Simulation summary

cubic Ru (space group Fm-3m), gallium replacing ruthenium at the intrinsic stacking fault on the (111) plane by RPBE on rescaled r2SCAN geometries (VASP) (remark: not checked against measurements; the reference site may not be converged) -> ΔE$_{seg}$ (site adjacent to the fault plane, nearest position, negative = segregation favored) 0.394 eV, segregation energy at the lowest-energy site near the fault (negative = bound) -0.070 eV
hexagonal Ge (space group P6$_{3}$/mmc), Ge-site Ga substitution at the I3 (T2) fault lying in the (0001) plane, q = -1 by HSE06 on r2SCAN geometries (VASP) (remark: not checked against measurements) -> ΔE$_{seg}$ (site adjacent to the fault plane, nearest position, negative = segregation favored) -0.005 eV, segregation energy at the lowest-energy site near the fault (negative = bound) -0.007 eV
InN (space group P63mc), interstitial H at the I2 stacking fault on (0001), charge +1 by r²SCAN (remark: not checked against measurements) -> minimum segregation energy over sites in the planar fault, for the side of the polar fault on which the defect has the lower energy, negative if bound to the fault -0.006 eV, dopant segregation energy at the most favorable site near the fault, taken from the side of the polar fault with the lower dopant energy, negative values meaning segregation is favored -0.021 eV
cubic Rh (space group Fm-3m), substitutional Mo on the Rh site at the maximum of the generalized stacking fault energy (GSFE) curve for 1/6[11-2] slip on the (111) plane by r²SCAN (remark: not checked against measurements) -> ΔE$_{seg}$ (site adjacent to the fault plane, nearest position, negative = segregation favored) 0.062 eV, segregation energy at the lowest-energy site near the fault (negative = bound) -0.131 eV, change in fault energy per 1% of sites, estimated for a dilute random solid solution -3.4 mJ/m²
cubic Ag (space group Fm-3m), hafnium replacing silver at the intrinsic stacking fault on the (111) plane by r2SCAN (VASP) (remark: not checked against measurements) -> ΔE$_{seg}$ (site adjacent to the fault plane, nearest position, negative = segregation favored) 0.027 eV, segregation energy at the lowest-energy site near the fault (negative = bound) 0.006 eV
hexagonal GaN (space group P6$_{3}$mc), Sb substituting for N at the I1 intrinsic stacking fault on (0001), q = 0 by HSE06 on r2SCAN geometries (remark: not checked against measurements) -> ΔE$_{seg}$ (site adjacent to the fault plane, nearest position, negative = segregation favored) -0.086 eV, segregation energy at the lowest-energy site near the fault (negative = bound) -0.092 eV
single Sn-for-Pt substitution 1.0 Å under the terminating Si plane of PtSi(011), Sn relaxes to an off-site position, axes chosen so that b < a < c by RPBE on rescaled rev-vdW-DF2 geometries (remark: the same calculation in rev-vdW-DF2 missed its lab check on pure metals; reference state: metastable, as a structure with a displaced host atom lies lower) -> segregation energy relative to the equivalent site 4.0 Å below the surface (negative if this site is favored) -2.52 eV
one Mg atom filling a single Co vacancy 0.9 Å beneath the Co/Si-terminated (100) facet of CoSi, Mg moves off-site on relaxation by rev-vdW-DF2 (remark: this method missed its lab check on pure metals) -> segregation energy relative to the equivalent site 4.3 Å below the surface (negative if this site is favored) -1.68 eV